β-Si3N4(0001) with 6.0 NH2 and 6.0 NH per nm², C atom (in C12H27HfO3; bonded to 3 H and C; one of 9 alike) of the adsorbed product of the step N-H* + Hf(OtBu)4 → N-Hf(OtBu)3* + tBuOH, coverage 0.67 per nm² / HSE06 ΔSCF on r2SCAN+rVV10 geometries (remark: its lab check passed, but had no case like this; the product may have lower forms) / C 1s core-electron binding energy (CEBE) from the adsorbate-free substrate's vacuum level on a scale anchored to one measured line 288.96 eV